DFT-r2SCAN gives a Co_Be center in B3 beryllium monosulfide (1-in-27 replacement) a substitution energy of 1.76 eV.
DFT (LDA) predicts that rhombohedral Pt3Sc2Mg2(10-11) surface [R-3m, rhombohedral] (d_slab = 11.6 Å) has a D(E) averaged from about 0.2 eV below to about 0.2 eV above E_F of 0.501 states/eV per atom.
DFT-HSE06 gives orthorhombic Au2SrSiSe4(010) surface [I222, orthorhombic] (d_slab = 11.6 Å) a calculated minimum direct energy gap of 2.210 eV.
r²SCAN+D4 predicts that orthorhombic RbKCs2As6 [Fmm2, orthorhombic] has a heat of formation of -0.53 eV atom⁻¹.
HISS+SOC gives the (10-10) surface of NiAs-type MgSe [P63/mmc] (10.0 Å film) (remark: doubtful: it includes the strain energy of another functional's geometry) a surface energy γ of 0.67 J m⁻².
DFT-r2SCAN predicts that an Au_Ag^0 center in orthorhombic AgAu4Pt [Cmmm, orthorhombic] (36-atom supercell) has a D(E) averaged from about 0.4 eV below to about 0.4 eV above E_F of 0.280 states/eV per atom.
optPBE-vdW predicts that orthorhombic NbK3Se2Te2(110) surface [Fmm2, orthorhombic] (d_slab = 16.2 Å) (remark: doubtful: it includes the strain energy of another functional's geometry) has a surface energy γ of 0.28 J m⁻².
DFT-HSE06 predicts that a neutral Ti-on-Ru antisite in TiRuO3 [R-3] (40-atom cell) has a calculated largest energy gap near the Fermi level of 1.701 eV and a calculated gap between the highest occupied and lowest unoccupied levels of 0.000 eV.
DFT-HSE06 predicts that tetragonal Zn6CaGe2 [P4/mmm, tetragonal] has a calculated bandgap of 0.00 eV.
DFT-r2SCAN predicts that tetragonal Pt3LaSb(100) surface [I4mm, tetragonal] (d_slab = 10.4 Å) has a D(E) averaged from about 0.2 eV below to about 0.2 eV above E_F of 0.488 states/eV per atom.
DFT-PBEsol predicts that orthorhombic MoTa2Ti [Immm, orthorhombic] has a calculated bandgap of 0.00 eV.
DD-RSH-CAM predicts that N substituting for O in AuO [I41/a] (1 in 16) has a calculated largest energy gap near the Fermi level of 1.436 eV, a calculated gap between the highest occupied and lowest unoccupied levels of 1.436 eV, a net magnetic moment of the simulation cell (spin only) of 1 Bohr magnetons and a maximum site-projected spin moment of 0.642 Bohr magnetons.